When the (1 1 0) face of IrRh₄ intermetallic (space group I4/m, #87) (12.7 Å film) is calculated with DFT-LDA, the vacuum work function is 4.67 eV.

We ran DFT (PBEsol) on Cd₂Zn₂S₃Se (space group R3m, #160) and found that its calculated largest Eg near the Fermi energy is 1.078 eV and its calculated HOMO-LUMO gap is 1.078 eV.

When the (1 1 0) face of Ag₂SiAs₂ (space group I4̄2d, #122) (9.6 Å film) is calculated with r2SCAN+D3(BJ)-ATM, the E_vac − E_VBM is 5.21 eV.

When a substitutional Co impurity at the Cu site in 2H-copper aluminum dioxide (space group P6₃/mmc, #194) (1 in 8) is calculated with HSE06 hybrid DFT, the ΔE_sub is -0.02 eV.

We ran HSE06 hybrid DFT on ScRh4Ga3 (space group R-3m) and found that its density of electronic states g(E) within roughly 0.4 eV on either side of the Fermi level is 0.219 states/eV per atom.

We ran DFT (PBEsol) on the (0 0 1) face of neptunium dodecaboride (space group Fm3̄m, #225) (11.1 Å film) and found that its E_surf is 4.11 J m⁻².

We ran r2SCAN meta-GGA on a neutral Pd vacancy in Ca2Pt3PdAl4 (space group P-4m2) (40-atom cell) and found that its density of electronic states g(E) within roughly 0.4 eV on either side of the Fermi level is 0.423 states/eV per atom.

We ran r2SCAN meta-GGA on FeCoNi₂B₂ (iron cobalt nickel boride) (space group Cm, #8) and found that its unit-cell edge length a is 7.010 angstrom, its length of lattice vector b is 4.186 angstrom and its lattice parameter c is 5.006 angstrom.

We ran r2SCAN meta-GGA on scandium monoarsenide (space group P6₃/mmc, #194) and found that its density of electronic states g(E) within roughly 0.4 eV on either side of the Fermi level is 0.125 states/eV per atom.

When the (0 0 1) face of germanium ditelluride (space group C2/c, #15) (17.2 Å film) is calculated with HSE06 hybrid DFT (remark: doubtful: this k-mesh is coarse for a metal), the E_vac − E_VBM is 5.69 eV.

When a substitutional Sn impurity at the Pt site in pyrite platinum dinitride (1 in 8) is calculated with r2SCAN meta-GGA, the ΔE_sub is 0.44 eV.

We ran HSE06 hybrid DFT on Co₃Ga₂Ge₂ (cobalt gallium germanide) (space group Immm, #71) and found that its ΔHf is 0.01 eV per atom.

We ran DFT (PBEsol) on the neutral O vacancy (next to 1 Fe and 1 Zr) in Sr₃ZrFe₂O₉ (strontium zirconium iron oxide) (space group P3̄m1, #164) (45-atom cell, from the pure elements) (remark: doubtful) and found that its defect formation energy is 2.62 eV.

When the (1 0 0) face of Pt₄Ni₃Ga intermetallic (space group I4/mmm, #139) (7.7 Å film) is calculated with HSE12s, the calculated band-gap energy is 0.00 eV.

We ran DFT (PBEsol) on Ca₂Pb₄Te₃Se₃ (space group Pmmm, #47) and found that its ΔHf is -0.86 eV per atom.

We ran rVV10 on PbAt₂ (space group R3̄m, #166) and found that its atomic volume is 45.3 Å3/atom.

We ran DFT (PBEsol) on Co substituting for Pt (next to 8 Ni and 4 Pt) in Pt3Ni5 (space group Cmmm) (1 in 12) and found that its density of electronic states g(E) within roughly 0.4 eV on either side of the Fermi level is 1.469 states/eV per atom, its spin polarization near EF is -45.42 %, its cell spin magnetic moment is 18.93 μ_B and its max. atomic spin moment ms is 1.948 μ_B.

We ran MACE-MPA-0 (machine-learned potential) on the (001) surface of NbRhAs2 (space group Pnma) (12.7 Å film) and found that its E_surf is 1.50 J m⁻².

We ran HSE06 hybrid DFT on a substitutional Pb impurity at the Ta site in ditantalum silicide (space group I4/mcm, #140) (1 in 16) and found that its ΔE_sub is 4.02 eV.

When the (101̄0) face of Mg₃La₃PdAu₂ intermetallic (space group P6̄2m, #189) (13.4 Å film) is calculated with HSE06 hybrid DFT, the calculated band-gap energy is 0.00 eV.

When W substituting for Zr in ZrTi4Co (space group P4/mmm) (1 in 4) is calculated with DFT (PBEsol) (remark: doubtful), the cell spin magnetic moment is 0.892 μ_B and the max. atomic spin moment ms is 0.346 μ_B.

We ran r2SCAN meta-GGA on Gd₂Au₂Sn intermetallic (space group P4/mbm, #127) and found that its atomic volume is 24.0 Å3/atom.

We ran r2SCAN+SOC on a substitutional Ti impurity at the Hf site in YHfB₄ (yttrium hafnium boride) (space group P3̄m1, #164) (1 in 9) (remark: doubtful: it includes the strain energy of another functional's geometry) and found that its ΔE_sub is 0.25 eV.

We ran vdW-DF-cx on Nb substituting for Ti in a sheet of TiPtSe4 (1 in 6) and found that its calculated largest Eg near the Fermi energy is 0.642 eV and its calculated HOMO-LUMO gap is 0.000 eV.